- ordered Mg0.5Zn0.5O (space group No. 31), -1.6% uniaxial strain along [001]: DFT (PBE) lowest optical phonon at the zone centre (negative if imaginary) 76.80 cm⁻¹
- InGaSb2 (space group P3m1), +1% biaxial strain in the (0001) plane: DFT (PBEsol) lowest optical phonon at the zone centre (negative if imaginary) 31.70 cm⁻¹
- ordered CdS0.5Se0.5 (space group No. 187), -1.2% biaxial strain in the (0001) plane: SevenNet-0 (machine-learned potential) lowest optical phonon at the zone centre (negative if imaginary) 52.93 cm⁻¹
- Hf2Ag (space group I4/mmm), +3% biaxial strain in the (001) plane: AM05 (remark: doubtful: differences from other cells or methods may come from unequal k-meshes, smearings or other settings) lowest optical phonon at the zone centre (negative if imaginary) 112.8 cm⁻¹
- HgCdAsF (space group No. 160): PET-MAD-S 1.6 (machine-learned potential) lowest optical phonon at the zone centre (negative if imaginary) 14.39 cm⁻¹
- 2H-silicon carbide (space group No. 186): DFT (PBEsol) lowest optical phonon at the zone centre (negative if imaginary) 253.4 cm⁻¹, mean electronic relative permittivity 7.128 [expt.: electronic permittivity = 6.51 (2H, in the basal plane)]
- SnCuSb2 (space group No. 160): DFT (PBEsol) lowest optical phonon at the zone centre (negative if imaginary) 35.05 cm⁻¹
- Hf2SnO6 (space group P-3m1): PET-MAD-S 1.6+D3(BJ) (machine-learned potential) lowest optical phonon at the zone centre (negative if imaginary) 85.03 cm⁻¹
- BiSbSe3, sheet, +1% biaxial strain in its plane: DFT (PBEsol) lowest optical phonon at the zone centre (negative if imaginary) 45.76 cm⁻¹
- ordered Ge0.375Si0.625 (space group No. 38): Tersoff (force field) lowest optical phonon at the zone centre (negative if imaginary) 124.0 cm⁻¹
- C (carbon), two-dimensional (2D) nanosheet, +2% uniaxial strain in its plane, at right angles to a shortest lattice vector: LAK lowest optical phonon at the zone centre (negative if imaginary) 881.9 cm⁻¹
- Al2GaInN4 (space group No. 111): DFT (PBE) lowest optical phonon at the zone centre (negative if imaginary) 152.1 cm⁻¹, mean electronic relative permittivity 5.757